[optB88-vdW//rev-vdW-DF2] adsorbed hydrogen atoms on the Al/Cu-terminated η2-CuAl(001) surface, indexed with b < c < a, lateral cell area: 1.23 nm² (remark: not checked against measurements; the surface itself rearranges; at best metastable in rev-vdW-DF2; may be far too high, as forms that rebuild the surface were set aside): average formation energy per adsorbate with respect to H2 gas, 23.5 adsorbates/nm² = 0.08 eV